Crystal; Space group; System; Method; Remark; Result
SiO2(0001) (α-quartz, 9.7 geminal SiOH/nm²); -; ordered monolayer of the aminosilane C15H36N2Si (O-H* + R-SiMe2(NMe2) → O-SiMe2R* + HNMe2, R = 11-aminoundecyl), molecular coverage 1.95 nm⁻², 2 per periodic cell; rev-vdW-DF2; not checked against measurements; "energy of reaction per attached molecule starting from the unfunctionalised substrate and the gas (negative if downhill) -1.26 eV; reaction energy per unit area relative to the uncoated surface and gas-phase molecules (negative = favorable) -2.5 eV/nm²"
nickel monosilicide (NiSi); Pnma; random distribution of Ru on the Ni sublattice, Ni-site fraction 12%, overall site fraction 6.2/100; PBEsol; a cell changed shape, which a film might not allow; "minimum Ru–Ru nearest-neighbor distance 2.85 Å; shortest Ru–Ni distance 2.69 Å; shortest Ru–Si distance 2.28 Å; minimum Ni–Ni nearest-neighbor distance 2.60 Å; shortest Ni–Si distance 2.22 Å; minimum Si–Si nearest-neighbor distance 2.55 Å"
the reaction Ru(cymene)(chd)* → Ru(chd)* + cymene* on Ru(0001) precovered with 5.7 NH per nm²; -; 1.59 nm² cell, chd: 1,3-cyclohexadiene, cymene: p-cymene; rev-vdW-DF2; "this method missed its lab check on clean surfaces' barriers; the path may rise further; only an estimate, as no saddle converged"; energy barrier for the surface reaction from the adsorbed initial state 1.07 eV
CdI2-type hafnium disulphide; -; Co interstitial defect; r²SCAN+rVV10 with HSE06 band edges; a lower state may be missing; "zero-phonon line energy E_ZPL for capture of an electron by the defect with charge +2 1.28 eV; lattice reorganization energy λ (e⁻ capture, initial q = +2) 0.32 eV; mean energy of the phonons coupled to electron capture by a center of charge +2 22 meV; lower bound on the Huang–Rhys factor S for electron capture in charge state +2 14.7; classical nonradiative multiphonon (NMP) barrier for electron capture in charge state +2 0.72 eV; emission linewidth at room temperature for electron capture by the +2 charge state 0.31 eV"
iridium monosilicide (IrSi); Pnma; Ti diffusion via vacancies, Ir-site species + V_Ir pair, cell setting with b < a < c; r2SCAN; "not checked against measurements; an upper bound; activation energies built on it missed their lab check"; "Em along [010] 3.25 eV; upper-bound migration barrier for diffusion in the (001) plane 3.51 eV; upper-bound activation energy for migration in three dimensions 3.63 eV; energy of the highest solute–vacancy exchange transition state above the lowest-energy solute–vacancy pair 2.88 eV"
amorphous Al2O3 capacitor with Mo(110) electrodes and 6.2 excess O atoms per nm²; -; "Mo atom (bonded to 2 O at 2.02 to 2.19 Å and 7 Mo at 2.55 to 3.16 Å; bonded to the added O; in the electrode's outer plane) at interstitial O (1.1 Å outside the electrode's outer plane) in a stack"; r²SCAN ΔSCF; "atoms' shifts narrowly missed their lab check; one small model of the interface; the stack has a lower, rebuilt form"; "Mo 3d5/2 XPS peak position in binding energy (EF = 0, calibrated to one measured peak) 228.34 eV; Mo 3d binding energy shift with respect to the average peak position within the electrode without the defect 0.27 eV"
rhenium (Re); P63/mmc; (11-20) cleavage, cleaved between atomic layers spaced 1.38 Å apart; r2SCAN; in r2SCAN the structure is unstable, or nearly so, even before it's strained; "cleavage stress σ at an opening of 1.4 Å (unrelaxed) 28.0 GPa; cleavage stress σ at an opening of 1.9 Å (unrelaxed) 18.9 GPa; cleavage stress σ at an opening of 2.6 Å (unrelaxed) 9.27 GPa; cleavage stress σ at an opening of 3.6 Å (unrelaxed) 2.78 GPa"
zirconium disilicide (ZrSi2); Cmcm; Ir diffusion via vacancies, on Si's site, paired with a Si vacancy, axes c < a < b; optB86b-vdW on r²SCAN geometries; "not checked against measurements; activation energies built on it missed their lab check"; "Em along [001] 1.50 eV; upper-bound migration barrier for diffusion in the (010) plane 1.53 eV; upper-bound activation energy for migration in three dimensions 1.91 eV; energy of the highest solute–vacancy exchange transition state above the lowest-energy solute–vacancy pair 1.50 eV"
zinc-blende ZnS; F-43m; In migration by the interstitial mechanism, path: the lowest for long-range travel, charge +1; r2SCAN; "a rival form or path lies close; not checked against measurements"; "migration energy Em at ΔV/V0 = -1.5% (hydrostatic) 0.424 eV; migration energy Em at ΔV/V0 = +1.5% (hydrostatic) 0.356 eV; minimum hopping barrier among orientations at ε_biaxial = -2% in the (001) plane 0.395 eV; minimum hopping barrier among orientations at ε_biaxial = +2% in the (001) plane 0.338 eV; minimum hopping barrier among orientations at ε = -1% under uniaxial stress σ ∥ [110] 0.366 eV; minimum hopping barrier among orientations at ε = +1% under uniaxial stress σ ∥ [110] 0.347 eV"
amorphous Ga-Zn oxide (Ga:Zn = 1:2); -; "O atom (bonded to 4 Zn; 3.58 Å from the defect) at an O vacancy with one H 2.6 Å away (charge -1; as H on metal; the missing O was bonded to 4 Zn; the metals nearest to the vacant site are Zn at 1.5 Å, Zn at 1.6 Å, Zn at 1.8 Å, Zn at 2.1 Å and Zn at 3.5 Å)"; r2SCAN; "such values missed their lab check; a learned potential made the glass; metals trap two of the electrons, and in HSE06 such forms are almost never as stable as charge +1"; "¹⁷O C_Q 2.92 MHz; asymmetry parameter of the nuclear quadrupole interaction 0.37"
Rh atom dissolved interstitially in amorphous Ta2O5; -; cell average, taking the minimum-energy configuration from each cell; PBEsol on r²SCAN geometries; "not checked against measurements; a learned potential made the glass"; "transition level (3+/1+) above Ev 1.65 eV; transition level (1+/1-) above Ev 2.34 eV"
zinc-blende ZnSe; F-43m; Pb on Zn's site, in its lowest form at each charge; DD-r²SCAN; not checked against measurements; "Ω_rel for q = +1 with EF at the valence-band maximum 24.4 Å^3; relaxation volume for q = +1, EF at the CBM 35.6 Å^3; linear strain dependence of the formation energy under in-plane biaxial tension on (001), defect charge +1, Fermi level pinned at the valence band edge -84 meV/%; strain coefficient of the formation energy for uniaxial stress along [110], tension positive, charge state q = +1, EF = VBM -42 meV/%"
am-Ga2O3; -; "Ga atom (with a share of the trapped electrons; neighbours O at 1.91, 1.91 and 1.94 Å; nearest metal Ga at 2.45 Å; 1.66 Å from the defect) at an O vacancy holding one H (charge -1; as H on metal; the missing O was bonded to 3 Ga; nearest metals Ga at 1.5 Å, Ga at 1.7 Å, Ga at 2.0 Å, Ga at 3.1 Å and Ga at 3.3 Å)"; LAK on r²SCAN geometries; "such values missed their lab check; a learned potential made the glass; metals trap two of the electrons"; "⁷¹Ga quadrupole coupling C_Q (eQV_zz/h) -25.1 MHz; asymmetry parameter of the nuclear quadrupole interaction 0.47"
In–O bond cleavage in In(OH)2(H2O)-OIn(OH)2(H2O) (a cluster model of In2O3) by H2O2 in aqueous solution with the reagent's O–O bond left intact; -; with 3 extra explicit water molecules and 1 M etchant, route where the new group first attaches to the metal; ωB97M-V/SMD//B3LYP-D4; "this method missed its lab check; includes the metal's uptake of water; the metal may hold too few waters; forms with a further bridge, which can be much lower, were left out"; "free energy of the pre-reaction complex with respect to the isolated reactants at 25 °C -50.1 kJ mol⁻¹; free energy of TS1 (In–O formation with H transfer) relative to the isolated reactants at 25 °C -26.1 kJ mol⁻¹; ΔG(separated reactants → intermediate) at 25 °C, with the bond still intact and a new ligand other than water on the metal -53.0 kJ mol⁻¹; Gibbs energy at 25 °C of the second transition state, where the indium–oxygen bond breaks, referenced to infinitely separated reactants -14.6 kJ mol⁻¹; Gibbs free energy of the product complex relative to the separated reactants at 25 °C -22.9 kJ mol⁻¹"
bare GaN(10-10); -; ordered monolayer of the carboxylic acid C3H6O2 (R-COOH → RCOO* + H*, R = ethyl, H* on a surface anion), 4.06 molecules per nm², 2 per cell; rev-vdW-DF2; this kind of calculation missed its lab check; film thickness from the topmost atom of the uncoated substrate to the topmost atom of the monolayer, ignoring hydrogen 4.2 Å
bare (001) face of tetragonal-phase SrTiO3, terminated by a SrO plane; -; etch step CH2F2(g) → CH2F (on 1 O and 1 Sr) + F (on 2 Sr), with the surface's Ti-O and Sr-O parted (CH2F2 breaking its C-F bond), 1.21 nm² surface cell; rev-vdW-DF2//r²SCAN+rVV10; not checked against measurements; "adsorption energy of the unreacted molecule (negative = exothermic) -0.47 eV; reaction energy with the separated reactants as the zero of energy -2.27 eV"